DFT results

Compound; Symmetry; System; Method; Remark; Result
Ag2GeMnSe4; I-42m, no. 121; -; PET-OMat-S (machine-learned potential); -; bulk modulus B 49 GPa
AgSe4SiTl; I-4, no. 82; -; DFT (PBEsol); -; "reciprocal of the direction-averaged inverse hole effective mass 0.193 mₑ; arithmetic mean of the Voigt and Reuss shear moduli 17.46 GPa; VRH Young's modulus 44.59 GPa; stiffness matrix element C11 50.51 GPa; stiffness matrix element C12 29.40 GPa"
PbSi8C; R3m; -; vdW-DF3-opt2; -; ΔH_f 0.37 eV atom⁻¹
Cu4Sn2Sr; I4/mcm, no. 140; -; r2SCAN meta-GGA; -; average DOS within approximately ±0.4 eV of the Fermi level 0.277 states/eV per atom
Al2In2PSb3; P-4m2, no. 115; -; DFT (PBEsol); -; "polycrystalline transverse sound velocity 2.374 km s⁻¹; elastic Debye temperature θ_D 254.9 K"
Cd2Hg2S3Te; Cm, no. 8; -; SevenNet-l3i5 (machine-learned potential); -; ΔH_f -0.34 eV atom⁻¹
Ga2SSeTe; Cm, no. 8; -; r2SCAN meta-GGA; -; bulk modulus B 31 GPa
Ag2Se2Sr; C2/c, no. 15; on the lattice of SrAg2Te2; DFT (PBEsol); -; effective mass of electrons 0.15 mₑ
AsCdCs2H; P2_1/m, no. 11; -; HSE06 hybrid DFT; -; effective mass of electrons 0.38 mₑ
Co7GeSi6; P4/mmm, no. 123; -; r2SCAN meta-GGA; doubtful: it includes the strain energy of another functional's geometry; ΔH_f -0.29 eV atom⁻¹
Li2PdAl; F-43m; -; DFT (PBEsol); -; calculated VBM–CBM gap 0.00 eV
Cu7S5SeTe; R3m, no. 160; at 12 GPa; r2SCAN meta-GGA; -; average DOS within approximately ±0.4 eV of the Fermi level 0.612 states/eV per atom